* MgSc₃Au₂(101) surface (P4/mmm, #123), 13.0 Å film: GGA-PBEsol surface energy 1.4 J/m2
* A15 Cr₃Rh (Pm-3n, #223), iron-for-chromium substitution, 1 in 24: GGA-PBEsol (remark: doubtful) density of states within about 0.4 eV of the Fermi level 1.366 states/eV per atom, spin polarisation near the Fermi level -2.56 %, net spin moment of the cell 0.360 μB, largest spin moment on one atom 1.470 μB